Simulation summary

amorphous indium gallium zinc oxide with an atomic ratio of In:Ga:Zn = 3:2:1, In atom (bonded to 5 O; 2.78 Å from the defect) at interstitial H (charge -1; as H on metal; nearest metals Ga at 1.6 Å, In at 2.3 Å, Zn at 2.7 Å, In at 2.8 Å and In at 3.3 Å) / HSE06 on r2SCAN geometries (remark: such values missed their lab check, which had only other elements; a learned potential made the glass; usually not the lowest form at this charge) / quadrupole coupling C_Q of ¹¹⁵In: 197 MHz
amorphous In-Ga-Zn oxide (In:Ga:Zn = 10:1:1), In atom (bonded to 6 O at 2.04 to 2.43 Å), defect-free, quenched sample 6 / HSE06 on r2SCAN geometries (remark: such values missed their lab check, which had only other elements; a learned potential made the glass) / quadrupole coupling C_Q of ¹¹⁵In: -284 MHz
amorphous indium-gallium oxide (1:2 In:Ga), In atom (bonded to 5 O; to 6 O without the defect; 2.47 Å from the defect) at an O vacancy (charge +2; the missing O was bonded to 1 In and 2 Ga; nearest metals Ga at 2.0 Å, Ga at 2.3 Å, In at 2.5 Å, Ga at 2.9 Å and Ga at 3.1 Å) / HSE06 on r2SCAN geometries (remark: such values missed their lab check, which had only other elements; a learned potential made the glass) / quadrupole coupling C_Q of ¹¹⁵In: -219 MHz
amorphous In-Zn oxide (In:Zn = 1:2), In atom (bonded to 6 O; to 5 O without the defect; 3.85 Å from the defect) at interstitial H (charge -1; as a hydroxyl; nearest metals Zn at 2.4 Å, Zn at 2.4 Å, Zn at 2.4 Å, Zn at 2.4 Å and In at 2.5 Å) / HSE06 on r2SCAN geometries (remark: such values missed their lab check, which had only other elements; a learned potential made the glass; it may ionize in a larger cell; metals trap two of the electrons, and in HSE06 such forms are almost never as stable as charge +1) / quadrupole coupling C_Q of ¹¹⁵In: -177 MHz
amorphous In-Ga oxide (In:Ga = 1:1), In atom (bonded to 4 O; to 5 O without the defect; 2.30 Å from the defect) at an O vacancy (charge +2; the missing O was bonded to 2 In and 1 Ga; nearest metals In at 2.3 Å, In at 2.4 Å, Ga at 3.3 Å, In at 3.4 Å and In at 3.6 Å) / HSE06 on r2SCAN geometries (remark: such values missed their lab check, which had only other elements; a learned potential made the glass) / quadrupole coupling C_Q of ¹¹⁵In: 312 MHz
amorphous indium-zinc oxide (5:1 In:Zn), In atom (bonded to 6 O; 2.78 Å from the defect) at interstitial H (charge +1; as a hydroxyl; nearest metals In at 2.5 Å, In at 2.6 Å, In at 2.7 Å, In at 2.8 Å and In at 3.2 Å) / HSE06 on r2SCAN geometries (remark: such values missed their lab check, which had only other elements; a learned potential made the glass) / quadrupole coupling C_Q of ¹¹⁵In: 141 MHz
amorphous indium gallium zinc oxide with an atomic ratio of In:Ga:Zn = 3:1:1, In atom (bonded to 6 O; to 5 O without the defect; 2.75 Å from the defect) at interstitial H (charge -1; as a hydroxyl; nearest metals Ga at 2.6 Å, Ga at 2.7 Å, In at 2.7 Å, In at 2.8 Å and In at 3.2 Å) / HSE06 on r2SCAN geometries (remark: such values missed their lab check, which had only other elements; a learned potential made the glass; metals trap two of the electrons, and in HSE06 such forms are almost never as stable as charge +1) / quadrupole coupling C_Q of ¹¹⁵In: -154 MHz
amorphous indium gallium zinc oxide with an atomic ratio of In:Ga:Zn = 2:1:3, In atom (bonded to 6 O; 3.90 Å from the defect) at an O vacancy holding one H (charge -1; as H on metal; the missing O was bonded to 1 Ga and 3 Zn; nearest metals Ga at 1.8 Å, Zn at 1.9 Å, Zn at 2.5 Å, Zn at 2.9 Å and Zn at 3.3 Å) / HSE06 on r2SCAN geometries (remark: such values missed their lab check, which had only other elements; a learned potential made the glass; it may ionize in a larger cell; metals trap two of the electrons, and in HSE06 such forms are almost never as stable as charge +1) / quadrupole coupling C_Q of ¹¹⁵In: -371 MHz
amorphous indium-gallium oxide (3:1 In:Ga), In atom (bonded to 5 O at 2.02 to 2.27 Å), defect-free, quenched sample 5 / r2SCAN (remark: such values missed their lab check, which had only other elements; a learned potential made the glass) / quadrupole coupling C_Q of ¹¹⁵In: -147 MHz / field-gradient asymmetry η: 0.11
amorphous indium gallium zinc oxide with an atomic ratio of In:Ga:Zn = 4:1:1, In atom (bonded to 6 O at 2.11 to 2.29 Å), defect-free, quenched sample 6 / r2SCAN (remark: such values missed their lab check, which had only other elements; a learned potential made the glass) / quadrupole coupling C_Q of ¹¹⁵In: 112 MHz / field-gradient asymmetry η: 0.65
amorphous indium gallium zinc oxide with an atomic ratio of In:Ga:Zn = 5:1:6, In atom (bonded to 5 O at 2.00 to 2.39 Å), defect-free, quenched sample 7 / HSE06 on r2SCAN geometries (remark: such values missed their lab check, which had only other elements; a learned potential made the glass; the sign means little, as η is near 1) / quadrupole coupling C_Q of ¹¹⁵In: -418 MHz
amorphous In-Zn oxide (In:Zn = 1:1), In atom (bonded to 5 O; 2.62 Å from the defect) at interstitial H (charge -1; as a hydroxyl; nearest metals In at 2.6 Å, In at 2.7 Å, In at 3.2 Å, In at 3.2 Å and In at 3.4 Å) / r2SCAN (remark: such values missed their lab check, which had only other elements; a learned potential made the glass; it may ionize in a larger cell; metals trap two of the electrons, and in HSE06 such forms are almost never as stable as charge +1) / quadrupole coupling C_Q of ¹¹⁵In: -150 MHz / field-gradient asymmetry η: 0.06
amorphous indium-zinc oxide (2:1 In:Zn), In atom (bonded to 6 O; 3.66 Å from the defect) at an O vacancy (charge +2; the missing O was bonded to 2 In and 2 Zn; nearest metals Zn at 2.1 Å, In at 2.4 Å, Zn at 2.5 Å, In at 2.7 Å and In at 3.2 Å) / LAK on r2SCAN geometries (remark: such values missed their lab check, which had only other elements; a learned potential made the glass) / quadrupole coupling C_Q of ¹¹⁵In: -154 MHz
amorphous indium-gallium oxide (1:5 In:Ga), In atom (bonded to 5 O; 2.72 Å from the defect) at an O vacancy holding two H (charge +2; as one H on metal and a hydroxyl; the missing O was bonded to 3 Ga; nearest metals Ga at 1.9 Å, Ga at 2.2 Å, Ga at 2.3 Å, In at 3.5 Å and Ga at 3.7 Å) / HSE06 on r2SCAN geometries (remark: such values missed their lab check, which had only other elements; a learned potential made the glass) / quadrupole coupling C_Q of ¹¹⁵In: 258 MHz
amorphous In-Ga-Zn oxide (In:Ga:Zn = 5:1:3), In atom (bonded to 5 O; 2.81 Å from the defect) at interstitial H (charge -1; as a hydroxyl; nearest metals Zn at 2.5 Å, Zn at 2.8 Å, In at 2.8 Å, In at 2.8 Å and Zn at 2.8 Å) / HSE06 on r2SCAN geometries (remark: such values missed their lab check, which had only other elements; a learned potential made the glass; it may ionize in a larger cell; metals trap two of the electrons, and in HSE06 such forms are almost never as stable as charge +1; includes a lasting rearrangement of the glass) / quadrupole coupling C_Q of ¹¹⁵In: -263 MHz
amorphous indium gallium zinc oxide with an atomic ratio of In:Ga:Zn = 1:4:1, In atom (bonded to 6 O; 3.95 Å from the defect) at an O vacancy holding one H (charge +1; as H on metal; the missing O was bonded to 3 Ga; nearest metals Ga at 1.7 Å, Ga at 1.9 Å, Ga at 2.4 Å, Ga at 3.6 Å and Ga at 3.8 Å) / r2SCAN (remark: such values missed their lab check, which had only other elements; a learned potential made the glass) / quadrupole coupling C_Q of ¹¹⁵In: 195 MHz / field-gradient asymmetry η: 0.74